First-principles data

r²SCAN run on AcMgNi₄ (F4̄3m, No. 216) finished: maximum local moment m_max = 0.25 Bohr magnetons, net magnetization = 0.10 T, magnitude of the spin polarization at the Fermi level = 64 %, lowest energy among non-FM spin configurations, referenced to FM = 6 meV per magnetic atom
DD-r2SCANH with spin-orbit coupling run on LuAlO3 (Pnma) finished: offset of the lowest direct gap above the band gap computed with DD-r²SCANH = 0.00 eV
r²SCAN run on Ac₂SbO₂ (Cmce, No. 64) finished: ΔH_f = -2.92 eV/atom
r²SCAN run on Zr₂HgBiN (P3m1, No. 156) finished: magnetization M = 0.00 μ_B/atom